DFT results

Formula; Space group; Method; Result
CaAg3In2; Cmcm; r²SCAN; states at the Fermi level 0.46 per eV per atom
Pd₈AlTe₂; C2/m, #12; r²SCAN; "mean Bader basin volume (Pd) 17.2 Å³; mean Bader basin volume (Al) 6.2 Å³; mean Bader basin volume (Te) 19.1 Å³"
shimazakiite-4O (dicalcium diborate); -; GW (G0W0 from r2SCAN); calculated band gap 7.8 eV
Ti₅Co₄Ag; P4/mmm, #123; r²SCAN; formation energy -0.3 eV/atom
Ac₃Al₂MoO₉; P3̄m1, #164; HSE06; calculated band gap 2.6 eV
Au5Al3; P4/mmm; r²SCAN; "elastic constant (C11) 155 GPa; elastic constant (C12) 130 GPa; elastic constant (C13) 117 GPa; elastic constant (C33) 267 GPa; elastic constant (C44) 37.3 GPa; elastic constant (C66) 17.9 GPa"
Rb₃NaNp₃S₈; R3̄m, #166; r2SCAN+rVV10; "nearest neighbours (Np–S) 2.68 Å; nearest neighbours (Na–S) 2.87 Å; nearest neighbours (Rb–S) 3.28 Å"
kesterite-type Ag₂ZnGeSe₄; -; r²SCAN; "mean Bader basin volume (Ag) 23.5 Å³; mean Bader basin volume (Zn) 14.9 Å³; mean Bader basin volume (Ge) 16.2 Å³; mean Bader basin volume (Se) 30.2 Å³"